Relaxed structures from a DFT study of Y on Al's site next to interstitial N in AlN (P63mc)

They can include metastable forms and reference structures, such as a clean host or a free molecule. Learned potentials proposed many of the starting structures, and made any amorphous part.

A periodic cell (Al149N151Y, charge +1, net moment 2 μB), relaxed in HSE06:
301
Lattice="15.5237 0 0 -7.7618 13.4439 0 0 0 14.9044" pbc="T T T"
N 9.318 6.851 1.796
N -4.408 10.014 1.81
N 7.492 10.026 1.799
N -0.001 1.802 1.894
N 3.105 1.802 1.895
N 6.213 1.789 1.887
N 9.313 1.774 1.892
N 12.413 1.787 1.884
N 7.735 4.408 1.889
N 10.895 4.403 1.883
N -1.55 4.482 1.896
N 1.553 4.485 1.892
N 4.656 4.484 1.896
N -3.119 7.174 1.905
N 0.002 7.168 1.896
N 3.104 7.168 1.897
N 6.227 7.178 1.902
N -1.491 9.866 1.892
N 1.549 9.861 1.89
N 4.586 9.868 1.892
N -6.212 12.548 1.899
N 0.007 12.55 1.892
N -3.062 12.607 1.884
N 3.092 12.55 1.892
N 6.16 12.612 1.882
Y 9.3 8.957 2.198
Al 1.552 0.913 2.479
Al 4.667 0.927 2.48
Al 7.76 0.892 2.476
Al 10.866 0.893 2.476
Al 13.959 0.93 2.479
Al 0.005 3.593 2.48
Al 3.1 3.594 2.48
Al 6.189 3.559 2.479
Al 9.316 3.558 2.471
Al 12.44 3.556 2.479
Al 7.739 6.174 2.466
Al 10.897 6.166 2.476
Al -1.549 6.272 2.482
Al 1.553 6.271 2.48
Al 4.657 6.275 2.48
Al -3.025 8.983 2.471
Al 0.024 8.958 2.482
Al 3.074 8.958 2.481
Al 6.12 8.989 2.464
Al 1.55 11.65 2.476
Al -4.598 11.734 2.469
Al -1.54 11.662 2.472
Al 4.64 11.664 2.471
Al 7.693 11.739 2.471
N 1.554 0.923 4.378
N 4.665 0.932 4.379
N 7.758 0.892 4.379
N 10.868 0.891 4.379
N 13.964 0.934 4.377
N 12.453 3.548 4.377
N 0.007 3.598 4.378
N 3.104 3.599 4.378
N 6.19 3.569 4.378
N 9.314 3.564 4.383
N 10.934 6.133 4.382
N 7.743 6.207 4.38
N -1.55 6.278 4.382
N 1.556 6.276 4.379
N 4.667 6.283 4.381
N 9.65 8.421 4.422
N -3.082 8.977 4.383
N 0.013 8.957 4.381
N 3.094 8.957 4.38
N 6.202 8.975 4.378
N 1.551 11.646 4.378
N -1.549 11.656 4.38
N 4.653 11.655 4.381
N -4.61 11.753 4.375
N 7.703 11.775 4.377
N 9.241 9.596 4.49
Al -0.001 1.812 4.965
Al 3.107 1.812 4.966
Al 6.213 1.792 4.973
Al 9.312 1.771 4.967
Al 12.418 1.784 4.975
Al 7.734 4.411 4.972
Al 10.911 4.379 4.978
Al -1.545 4.481 4.965
Al 1.554 4.488 4.967
Al 4.653 4.486 4.966
Al -3.108 7.156 4.97
Al 0.005 7.167 4.967
Al 3.105 7.167 4.967
Al 6.219 7.167 4.976
Al -1.512 9.864 4.97
Al 1.552 9.859 4.971
Al 4.617 9.863 4.968
Al 0.007 12.547 4.965
Al 3.094 12.546 4.965
Al -6.212 12.588 4.968
Al -3.062 12.612 4.974
Al 6.161 12.622 4.976
Al 9.352 6.756 5.089
Al -4.449 10.044 5.051
Al 7.519 10.079 5.064
N -0.002 1.796 6.863
N 3.106 1.797 6.863
N 6.212 1.79 6.868
N 9.313 1.783 6.863
N 12.416 1.787 6.87
N -1.554 4.481 6.863
N 1.553 4.484 6.864
N 4.659 4.483 6.863
N 7.761 4.471 6.868
N 10.869 4.463 6.876
N 9.314 7.125 6.909
N -3.113 7.169 6.872
N 0 7.17 6.863
N 3.106 7.17 6.863
N 6.217 7.171 6.874
N -4.645 9.872 6.887
N -1.553 9.858 6.867
N 1.552 9.858 6.865
N 4.656 9.858 6.864
N 7.738 9.874 6.897
N -6.211 12.549 6.87
N 0 12.545 6.862
N 3.102 12.544 6.862
N -3.101 12.554 6.871
N 6.203 12.554 6.873
Al -1.548 6.271 7.449
Al 1.552 0.908 7.45
Al 4.657 0.905 7.457
Al 7.761 0.891 7.454
Al 10.864 0.89 7.455
Al 13.971 0.905 7.46
Al 0.002 3.589 7.451
Al 3.103 3.589 7.451
Al 6.202 3.578 7.457
Al 9.313 3.569 7.459
Al 12.428 3.575 7.461
Al 10.89 6.248 7.495
Al 1.552 6.274 7.451
Al 4.652 6.271 7.451
Al 7.741 6.252 7.494
Al -3.092 8.955 7.476
Al 0.003 8.96 7.454
Al 3.099 8.96 7.453
Al 6.191 8.955 7.484
Al 9.311 8.956 7.453
Al -4.656 11.675 7.482
Al -1.548 11.653 7.455
Al 1.551 11.65 7.453
Al 4.65 11.654 7.455
Al 7.758 11.679 7.488
N 1.552 0.9 9.344
N 4.655 0.898 9.349
N 7.76 0.893 9.348
N 10.865 0.893 9.348
N 0.001 3.587 9.346
N 3.104 3.587 9.346
N 6.206 3.583 9.349
N -1.551 6.273 9.344
N 1.552 6.274 9.346
N 4.655 6.273 9.345
N -0.001 8.961 9.347
N 3.103 8.961 9.346
N 9.312 8.959 9.349
N 1.551 11.65 9.347
N -1.552 11.651 9.347
N 4.654 11.651 9.347
N 13.973 0.898 9.351
N 9.312 3.579 9.35
N 12.422 3.582 9.352
N 7.759 6.269 9.376
N 10.867 6.268 9.377
N -3.109 8.962 9.365
N 6.209 8.962 9.37
N -4.659 11.65 9.368
N 7.761 11.652 9.372
Al 0.001 1.797 9.935
Al 3.103 1.797 9.935
Al 6.209 1.79 9.935
Al 9.313 1.785 9.937
Al 12.417 1.789 9.936
Al -1.55 4.481 9.936
Al 1.552 4.483 9.934
Al 4.654 4.481 9.936
Al 7.76 4.467 9.942
Al 10.867 4.466 9.941
Al -3.095 7.165 9.942
Al 0.001 7.168 9.934
Al 3.102 7.169 9.935
Al 6.198 7.164 9.944
Al -1.547 9.862 9.936
Al 1.551 9.858 9.933
Al 4.647 9.862 9.938
Al 0.001 12.546 9.936
Al 3.101 12.546 9.936
Al -6.21 12.561 9.941
Al -3.098 12.552 9.937
Al 6.199 12.553 9.938
Al 9.313 7.17 9.958
Al -4.663 9.856 9.956
Al 7.765 9.856 9.957
N 0 1.796 11.829
N 3.103 1.796 11.829
N 6.21 1.791 11.827
N 9.313 1.787 11.831
N 12.416 1.79 11.827
N -1.551 4.482 11.83
N 1.552 4.483 11.83
N 4.655 4.481 11.83
N 7.761 4.469 11.829
N 10.865 4.469 11.829
N -3.096 7.165 11.827
N 0 7.169 11.83
N 3.103 7.169 11.83
N 6.199 7.165 11.829
N -1.548 9.862 11.827
N 1.55 9.859 11.827
N 4.648 9.862 11.827
N 0 12.546 11.83
N 3.101 12.546 11.83
N -6.21 12.56 11.826
N -3.099 12.551 11.827
N 6.2 12.552 11.827
N 9.313 7.177 11.867
N -4.667 9.854 11.866
N 7.768 9.855 11.867
Al 1.552 0.907 12.42
Al 4.657 0.902 12.413
Al 7.76 0.894 12.416
Al 10.865 0.894 12.416
Al 13.97 0.902 12.412
Al 0.001 3.587 12.417
Al 3.103 3.587 12.417
Al 6.204 3.58 12.415
Al 9.313 3.576 12.418
Al 12.423 3.58 12.414
Al -1.546 6.27 12.422
Al 1.551 6.273 12.417
Al 4.649 6.27 12.422
Al 7.744 6.259 12.402
Al 10.883 6.259 12.401
Al -3.089 8.955 12.405
Al 0.003 8.961 12.414
Al 3.098 8.961 12.415
Al 6.189 8.955 12.403
Al 1.551 11.65 12.416
Al -4.656 11.672 12.403
Al -1.55 11.652 12.417
Al 4.651 11.653 12.417
Al 7.758 11.673 12.4
Al 9.312 8.961 12.48
N 1.552 0.908 14.317
N 4.656 0.908 14.305
N 7.76 0.894 14.312
N 10.865 0.894 14.311
N 13.97 0.91 14.304
N 0.002 3.589 14.314
N 3.102 3.589 14.314
N 6.198 3.577 14.308
N 9.313 3.578 14.314
N 12.429 3.577 14.305
N 7.73 6.244 14.286
N 10.898 6.244 14.284
N -1.548 6.271 14.32
N 1.552 6.274 14.314
N 4.651 6.272 14.32
N -3.072 8.95 14.291
N 6.17 8.95 14.288
N 0.007 8.958 14.308
N 3.093 8.958 14.308
N 1.55 11.649 14.313
N -4.653 11.691 14.288
N -1.552 11.651 14.314
N 4.653 11.652 14.314
N 7.753 11.695 14.284
N 9.31 8.96 14.463
Al 9.315 7.048 14.841
Al -4.564 9.917 14.847
Al 7.659 9.922 14.84
Al -0.003 1.8 14.898
Al 3.106 1.8 14.899
Al 6.209 1.791 14.896
Al 9.313 1.784 14.9
Al 12.417 1.791 14.894
Al -1.55 4.478 14.9
Al 1.552 4.483 14.899
Al 4.654 4.479 14.9
Al 7.75 4.454 14.896
Al 10.878 4.453 14.895
Al -3.1 7.164 14.896
Al 0.003 7.169 14.9
Al 3.1 7.17 14.9
Al 6.203 7.166 14.893
Al -1.531 9.86 14.899
Al 1.55 9.859 14.898
Al 4.63 9.861 14.897
Al 0.002 12.548 14.9
Al 3.099 12.549 14.9
Al -6.212 12.561 14.893
Al -3.092 12.571 14.895
Al 6.192 12.572 14.894

A periodic cell (Al149N151Y, net moment 1 μB), relaxed in HSE06:
301
Lattice="15.5237 0 0 -7.7618 13.4439 0 0 0 14.9044" pbc="T T T"
Al -0.001 1.795 -0.001
Al 3.105 1.793 0
Al -1.551 4.479 -0.001
Al 0.001 7.17 0
N 9.316 6.857 1.803
N -4.443 9.982 1.833
N 7.492 10.016 1.803
N 0.002 1.797 1.899
N 3.105 1.795 1.899
N 6.211 1.786 1.89
N 9.313 1.778 1.893
N 12.414 1.789 1.885
N 7.734 4.408 1.888
N 10.895 4.406 1.881
N -1.548 4.48 1.899
N 1.553 4.482 1.896
N 4.653 4.48 1.898
N -3.113 7.172 1.905
N 0.003 7.169 1.899
N 3.102 7.167 1.898
N 6.22 7.176 1.9
N -1.492 9.87 1.884
N 1.548 9.863 1.89
N 4.579 9.871 1.888
N -6.211 12.539 1.905
N -3.065 12.595 1.884
N 0.009 12.553 1.892
N 3.092 12.554 1.893
N 6.158 12.61 1.881
Y 9.271 8.937 2.383
Al 1.553 0.898 2.489
Al 4.666 0.914 2.487
Al 7.761 0.894 2.479
Al 10.866 0.896 2.479
Al 13.959 0.926 2.483
Al 0.005 3.588 2.486
Al 3.1 3.586 2.485
Al 6.189 3.558 2.483
Al 9.317 3.563 2.474
Al 12.438 3.559 2.483
Al 7.737 6.176 2.465
Al 10.898 6.174 2.479
Al -1.55 6.273 2.489
Al 1.551 6.269 2.485
Al 4.654 6.272 2.483
Al -3.024 8.985 2.49
Al 0.02 8.961 2.486
Al 3.071 8.959 2.483
Al 6.112 8.99 2.465
Al -4.597 11.71 2.49
Al -1.537 11.66 2.478
Al 1.55 11.652 2.479
Al 4.64 11.665 2.474
Al 7.691 11.729 2.479
N 1.558 0.901 4.386
N 4.672 0.926 4.384
N 7.764 0.9 4.381
N 10.868 0.897 4.382
N 13.959 0.939 4.38
N 0.008 3.59 4.382
N 3.104 3.589 4.382
N 6.197 3.576 4.381
N 9.315 3.571 4.383
N 12.45 3.553 4.38
N 10.943 6.135 4.376
N 7.746 6.23 4.375
N -1.545 6.276 4.386
N 1.556 6.271 4.382
N 4.662 6.276 4.383
N -2.997 8.992 4.38
N 0.034 8.961 4.384
N 3.09 8.956 4.381
N 6.164 8.971 4.375
N -4.577 11.73 4.38
N -1.524 11.668 4.382
N 1.557 11.651 4.381
N 4.645 11.659 4.383
N 7.68 11.787 4.376
N 9.859 8.505 4.55
N 9.19 9.663 4.55
Al 0.005 1.798 4.967
Al 3.108 1.796 4.967
Al 6.216 1.795 4.975
Al 9.314 1.782 4.969
Al 12.417 1.791 4.978
Al 7.743 4.436 4.972
Al 10.907 4.397 4.98
Al -1.545 4.483 4.967
Al 1.554 4.482 4.969
Al 4.653 4.482 4.968
Al 9.366 6.852 5.04
Al -3.111 7.187 4.96
Al 0.004 7.171 4.967
Al 3.103 7.166 4.968
Al 6.213 7.172 4.973
Al -4.515 9.941 5.033
Al -1.491 9.878 4.977
Al 1.558 9.863 4.975
Al 4.608 9.866 4.971
Al 7.513 10.063 5.04
Al -6.198 12.534 4.96
Al -3.058 12.591 4.977
Al 0.015 12.556 4.97
Al 3.095 12.552 4.969
Al 6.157 12.625 4.98
N -0.001 1.793 6.866
N 3.107 1.794 6.866
N 6.214 1.794 6.871
N 9.315 1.789 6.867
N 12.416 1.791 6.874
N -1.552 4.48 6.866
N 1.553 4.482 6.866
N 4.657 4.48 6.866
N 7.759 4.472 6.869
N 10.87 4.464 6.878
N 9.305 7.122 6.901
N -3.11 7.174 6.869
N 0.002 7.172 6.866
N 3.104 7.17 6.866
N 6.209 7.17 6.872
N -4.626 9.877 6.912
N -1.535 9.866 6.878
N 1.556 9.862 6.871
N 4.648 9.86 6.869
N 7.716 9.875 6.901
N -6.209 12.541 6.869
N 3.102 12.55 6.867
N -3.09 12.559 6.878
N 0.007 12.552 6.868
N 6.197 12.559 6.878
Al 1.554 0.896 7.445
Al -1.552 6.275 7.445
Al 9.315 8.963 7.419
Al 4.66 0.903 7.458
Al 7.764 0.896 7.457
Al 10.865 0.895 7.457
Al 13.971 0.906 7.462
Al 0.002 3.586 7.451
Al 3.103 3.584 7.452
Al 6.204 3.581 7.457
Al 9.314 3.577 7.458
Al 12.427 3.58 7.462
Al 1.551 6.273 7.452
Al 4.652 6.271 7.451
Al 7.745 6.258 7.481
Al 10.882 6.259 7.478
Al -3.087 8.963 7.47
Al 0.007 8.962 7.458
Al 3.099 8.96 7.457
Al 6.187 8.956 7.481
Al -4.648 11.666 7.47
Al -1.543 11.657 7.46
Al 1.553 11.653 7.457
Al 4.65 11.655 7.458
Al 7.757 11.672 7.478
N 1.552 0.899 9.343
N 0.001 3.586 9.348
N 3.103 3.585 9.349
N -1.55 6.272 9.343
N 1.552 6.272 9.349
N 4.652 6.271 9.347
N 9.309 8.96 9.334
N 4.656 0.9 9.353
N 7.762 0.896 9.352
N 10.866 0.896 9.352
N 13.972 0.9 9.354
N 6.206 3.584 9.351
N 9.312 3.581 9.351
N 12.422 3.584 9.354
N 7.756 6.269 9.37
N 10.868 6.27 9.368
N -3.101 8.961 9.366
N 0.003 8.96 9.353
N 3.102 8.96 9.351
N 6.202 8.959 9.37
N -4.656 11.655 9.366
N -1.549 11.653 9.354
N 1.552 11.651 9.352
N 4.653 11.651 9.351
N 7.76 11.654 9.368
Al 0.003 1.795 9.935
Al 3.103 1.794 9.935
Al 6.209 1.791 9.937
Al 9.313 1.79 9.939
Al 12.418 1.792 9.938
Al -1.549 4.482 9.935
Al 1.552 4.481 9.936
Al 4.653 4.48 9.937
Al 7.759 4.472 9.94
Al 10.867 4.473 9.938
Al -3.097 7.167 9.938
Al 0 7.168 9.935
Al 3.101 7.167 9.937
Al 6.199 7.164 9.942
Al 9.312 7.175 9.943
Al -4.664 9.855 9.937
Al -1.547 9.861 9.937
Al 1.551 9.859 9.937
Al 4.648 9.861 9.94
Al 7.765 9.855 9.943
Al 0.001 12.548 9.939
Al 3.102 12.548 9.939
Al -6.208 12.556 9.938
Al -3.1 12.551 9.937
Al 6.202 12.552 9.938
N 0.001 1.794 11.831
N 3.102 1.793 11.831
N 6.209 1.79 11.83
N 9.313 1.789 11.833
N 12.417 1.791 11.83
N -1.55 4.481 11.831
N 1.552 4.481 11.833
N 4.654 4.48 11.832
N 7.76 4.471 11.83
N 10.865 4.472 11.828
N -3.097 7.165 11.826
N 0 7.167 11.831
N 3.102 7.168 11.832
N 6.199 7.164 11.829
N -4.668 9.852 11.85
N -1.549 9.861 11.83
N 1.55 9.859 11.83
N 4.647 9.862 11.83
N -3.101 12.55 11.83
N 0.001 12.548 11.833
N 3.101 12.548 11.833
N -6.21 12.556 11.826
N 6.201 12.551 11.828
N 9.312 7.175 11.853
N 7.765 9.854 11.853
Al 1.552 0.9 12.423
Al 4.655 0.898 12.416
Al 7.76 0.895 12.419
Al 10.865 0.896 12.418
Al 13.971 0.9 12.414
Al 0 3.585 12.42
Al 3.102 3.584 12.42
Al 6.204 3.58 12.417
Al 9.313 3.58 12.418
Al 12.422 3.582 12.414
Al -1.55 6.271 12.423
Al 1.55 6.272 12.42
Al 4.65 6.27 12.423
Al 7.748 6.263 12.403
Al 10.878 6.264 12.402
Al -3.097 8.957 12.406
Al 0.001 8.96 12.416
Al 3.098 8.96 12.417
Al 6.193 8.956 12.403
Al -4.658 11.661 12.406
Al -1.551 11.652 12.417
Al 1.551 11.651 12.419
Al 4.652 11.653 12.418
Al 7.759 11.666 12.402
Al 9.311 8.961 12.468
N 1.552 0.9 14.32
N 4.655 0.903 14.308
N 7.76 0.895 14.314
N 10.865 0.895 14.313
N 13.971 0.907 14.306
N 0.001 3.586 14.317
N 3.102 3.584 14.317
N 6.199 3.577 14.31
N 9.313 3.579 14.313
N 12.428 3.579 14.306
N 7.733 6.248 14.288
N 10.893 6.25 14.286
N -1.549 6.271 14.32
N 1.55 6.271 14.317
N 4.65 6.269 14.321
N -3.083 8.952 14.294
N 0.005 8.957 14.308
N 3.092 8.957 14.31
N 6.173 8.951 14.288
N -4.655 11.675 14.294
N -1.551 11.652 14.312
N 1.551 11.65 14.314
N 4.652 11.653 14.313
N 7.754 11.686 14.286
N 9.304 8.957 14.429
Al 6.207 1.788 14.899
Al 9.313 1.787 14.902
Al 12.418 1.792 14.897
Al 1.551 4.481 14.903
Al 4.653 4.477 14.903
Al 7.752 4.459 14.897
Al 10.876 4.461 14.895
Al 9.314 7.075 14.859
Al -3.103 7.168 14.901
Al 3.099 7.169 14.903
Al 6.204 7.167 14.893
Al -4.594 9.895 14.878
Al -1.538 9.86 14.898
Al 1.547 9.859 14.899
Al 4.633 9.861 14.897
Al 7.68 9.906 14.859
Al -6.211 12.55 14.901
Al 0 12.548 14.902
Al 3.099 12.549 14.902
Al -3.097 12.559 14.898
Al 6.196 12.566 14.895

A periodic cell (Al149N151Y, charge -1), relaxed in HSE06:
301
Lattice="15.5237 0 0 -7.7618 13.4439 0 0 0 14.9044" pbc="T T T"
Al -0.001 1.793 0.003
Al 3.105 1.791 0.003
Al 6.207 1.791 -0.001
Al 9.315 1.791 0.002
Al -1.552 4.481 0.003
Al 1.551 4.481 0.001
Al 4.654 4.478 0.002
Al 7.753 4.467 -0.001
Al 10.876 4.47 0.001
Al -3.107 7.171 -0.001
Al -0.001 7.171 0.002
Al 3.1 7.17 0.002
Al 1.549 9.858 -0.001
Al 4.64 9.859 -0.001
Al -6.21 12.546 -0.001
Al 0 12.548 0
Al 3.103 12.549 0.002
Al 6.204 12.561 0.001
N 9.31 6.831 1.777
N -4.388 10.015 1.794
N 7.466 10.025 1.777
N 0.003 1.798 1.901
N 3.105 1.796 1.901
N 6.212 1.79 1.893
N 9.315 1.782 1.896
N 12.416 1.791 1.89
N 7.73 4.41 1.893
N 10.898 4.413 1.887
N -1.547 4.482 1.901
N 1.553 4.482 1.898
N 4.652 4.48 1.901
N -3.115 7.175 1.904
N 0.002 7.169 1.901
N 3.101 7.167 1.901
N 6.217 7.175 1.901
N -1.481 9.87 1.885
N 1.551 9.863 1.893
N 4.579 9.868 1.893
N -6.211 12.537 1.904
N -3.06 12.604 1.885
N 0.013 12.555 1.893
N 3.096 12.555 1.896
N 6.166 12.609 1.887
Y 9.314 8.963 2.334
Al 1.553 0.891 2.493
Al 4.668 0.916 2.492
Al 7.763 0.897 2.481
Al 10.869 0.898 2.482
Al 13.961 0.922 2.489
Al 0.004 3.588 2.489
Al 3.1 3.585 2.488
Al 6.191 3.561 2.489
Al 9.319 3.572 2.478
Al 12.436 3.564 2.489
Al 7.747 6.187 2.475
Al 10.88 6.194 2.502
Al -1.557 6.277 2.493
Al 1.55 6.27 2.488
Al 4.658 6.274 2.486
Al -3.026 8.988 2.503
Al 0.022 8.963 2.492
Al 3.075 8.959 2.489
Al 6.126 8.993 2.475
Al -4.596 11.708 2.503
Al -1.538 11.66 2.48
Al 1.553 11.653 2.482
Al 4.648 11.663 2.478
Al 7.7 11.703 2.502
N 1.558 0.899 4.388
N 4.679 0.933 4.388
N 7.766 0.902 4.383
N 10.867 0.897 4.386
N 13.955 0.94 4.386
N 12.448 3.55 4.386
N 0.006 3.589 4.386
N 3.104 3.589 4.385
N 6.2 3.58 4.387
N 9.314 3.566 4.387
N 10.945 6.118 4.392
N 7.749 6.233 4.385
N -1.548 6.278 4.388
N 1.555 6.272 4.385
N 4.661 6.276 4.386
N 9.905 8.456 4.369
N -2.972 9 4.386
N 0.042 8.964 4.388
N 3.095 8.958 4.387
N 6.167 8.972 4.385
N 9.171 9.729 4.369
N -4.558 11.748 4.386
N -1.513 11.674 4.383
N 1.559 11.653 4.383
N 4.64 11.661 4.387
N 7.666 11.798 4.392
Al 0.005 1.793 4.967
Al 3.108 1.791 4.967
Al 6.219 1.8 4.978
Al 9.314 1.784 4.971
Al 12.417 1.792 4.982
Al 7.751 4.448 4.974
Al 10.902 4.397 4.987
Al -1.55 4.486 4.967
Al 1.553 4.482 4.97
Al 4.655 4.483 4.969
Al 9.374 6.922 5.035
Al -3.13 7.2 4.95
Al 0 7.174 4.967
Al 3.104 7.168 4.969
Al 6.219 7.176 4.971
Al -4.586 9.9 4.952
Al -1.488 9.885 4.981
Al 1.564 9.864 4.978
Al 4.623 9.866 4.974
Al 7.576 10.035 5.034
Al -6.196 12.512 4.95
Al -3.051 12.591 4.981
Al 0.019 12.559 4.971
Al 3.097 12.553 4.971
Al 6.154 12.621 4.987
N -0.001 1.794 6.868
N 3.107 1.794 6.867
N 6.215 1.794 6.875
N 9.315 1.788 6.871
N 12.415 1.791 6.879
N -1.552 4.48 6.868
N 1.553 4.482 6.868
N 4.655 4.479 6.868
N 7.757 4.469 6.874
N 10.87 4.458 6.887
N 9.3 7.12 6.911
N -3.112 7.173 6.866
N 0.002 7.172 6.867
N 3.102 7.17 6.868
N 6.205 7.168 6.875
N -4.638 9.87 6.872
N -1.531 9.87 6.882
N 1.556 9.864 6.875
N 4.644 9.862 6.874
N 7.711 9.872 6.911
N -6.211 12.54 6.866
N -3.084 12.561 6.882
N 0.01 12.554 6.871
N 3.101 12.551 6.871
N 6.19 12.563 6.887
Al 1.553 0.891 7.439
Al -1.557 6.278 7.439
Al -3.1 8.97 7.441
Al 9.314 8.963 7.396
Al -4.649 11.653 7.441
Al 4.66 0.902 7.457
Al 7.764 0.897 7.459
Al 10.865 0.896 7.46
Al 13.97 0.906 7.464
Al 0 3.586 7.451
Al 3.102 3.583 7.452
Al 6.204 3.582 7.458
Al 9.312 3.577 7.46
Al 12.426 3.58 7.464
Al 1.549 6.273 7.452
Al 4.651 6.271 7.45
Al 7.746 6.258 7.477
Al 10.876 6.26 7.468
Al 0.006 8.963 7.457
Al 3.099 8.96 7.458
Al 6.188 8.957 7.477
Al -1.541 11.658 7.459
Al 1.554 11.654 7.459
Al 4.649 11.655 7.46
Al 7.755 11.667 7.468
N 1.552 0.9 9.34
N 0.001 3.586 9.349
N 3.102 3.585 9.35
N -1.55 6.272 9.34
N 1.551 6.272 9.35
N 4.649 6.269 9.347
N -3.102 8.964 9.349
N 9.31 8.961 9.324
N -4.655 11.653 9.349
N 4.656 0.902 9.352
N 7.762 0.897 9.355
N 10.865 0.896 9.356
N 13.971 0.902 9.357
N 6.204 3.584 9.353
N 9.311 3.58 9.354
N 12.423 3.583 9.357
N 7.752 6.267 9.37
N 10.868 6.268 9.363
N 0.004 8.96 9.352
N 3.1 8.959 9.353
N 6.198 8.958 9.37
N -1.546 11.655 9.353
N 1.553 11.652 9.355
N 4.651 11.652 9.354
N 7.758 11.656 9.363
Al 0.003 1.794 9.935
Al 3.102 1.793 9.933
Al 6.208 1.792 9.938
Al 9.313 1.791 9.942
Al 12.419 1.793 9.941
Al -1.55 4.484 9.935
Al 1.551 4.481 9.936
Al 4.652 4.48 9.937
Al 7.759 4.473 9.939
Al 10.866 4.475 9.935
Al -3.099 7.171 9.924
Al -0.002 7.168 9.933
Al 3.1 7.167 9.937
Al 6.197 7.163 9.938
Al 9.312 7.177 9.93
Al -4.665 9.855 9.923
Al -1.55 9.861 9.927
Al 1.551 9.859 9.938
Al 4.648 9.861 9.939
Al 7.767 9.854 9.93
Al -3.103 12.549 9.927
Al 0.001 12.549 9.941
Al 3.102 12.548 9.942
Al -6.206 12.553 9.924
Al 6.203 12.551 9.935
N 0.001 1.794 11.831
N 3.102 1.794 11.83
N 6.21 1.791 11.832
N 9.314 1.79 11.836
N 12.417 1.792 11.833
N -1.55 4.482 11.831
N 1.551 4.481 11.834
N 4.653 4.48 11.833
N 7.76 4.47 11.828
N 10.866 4.471 11.825
N -3.096 7.166 11.814
N 0 7.168 11.83
N 3.101 7.168 11.833
N 6.196 7.163 11.823
N 9.312 7.176 11.842
N -4.665 9.855 11.838
N -1.547 9.862 11.82
N 1.551 9.86 11.832
N 4.646 9.863 11.828
N 7.765 9.854 11.842
N 0.002 12.549 11.835
N 3.102 12.549 11.836
N -6.209 12.558 11.814
N -3.099 12.551 11.82
N 6.2 12.552 11.825
Al 1.552 0.897 12.422
Al 4.656 0.897 12.415
Al 7.761 0.896 12.422
Al 10.866 0.896 12.423
Al 13.971 0.899 12.417
Al -0.001 3.585 12.422
Al 3.102 3.583 12.422
Al 6.205 3.582 12.42
Al 9.314 3.583 12.421
Al 12.421 3.584 12.417
Al -1.552 6.274 12.422
Al 1.549 6.273 12.422
Al 4.651 6.27 12.425
Al 7.748 6.265 12.397
Al 10.879 6.267 12.394
Al -3.095 8.957 12.395
Al -0.001 8.962 12.415
Al 3.099 8.961 12.42
Al 6.194 8.956 12.397
Al -4.658 11.664 12.395
Al -1.553 11.651 12.415
Al 1.551 11.651 12.422
Al 4.655 11.653 12.421
Al 7.762 11.666 12.394
Al 9.313 8.962 12.461
N 1.552 0.9 14.319
N 4.657 0.905 14.307
N 7.761 0.897 14.316
N 10.866 0.897 14.316
N 13.971 0.906 14.308
N 0.001 3.586 14.318
N 3.101 3.584 14.319
N 6.2 3.579 14.311
N 9.314 3.583 14.316
N 12.427 3.58 14.308
N 7.729 6.249 14.276
N -1.549 6.272 14.319
N 1.55 6.272 14.319
N 4.649 6.269 14.321
N 10.896 6.252 14.273
N -3.074 8.95 14.277
N 6.171 8.947 14.276
N 0.007 8.959 14.307
N 3.094 8.958 14.311
N -4.653 11.685 14.277
N -1.551 11.653 14.31
N 1.553 11.651 14.316
N 4.655 11.652 14.316
N 7.757 11.689 14.273
N 9.311 8.961 14.413
Al 12.42 1.794 14.902
Al 9.314 7.073 14.854
Al 6.207 7.169 14.896
Al -4.579 9.904 14.86
Al -1.539 9.859 14.903
Al 7.677 9.908 14.854
Al -3.098 12.559 14.903
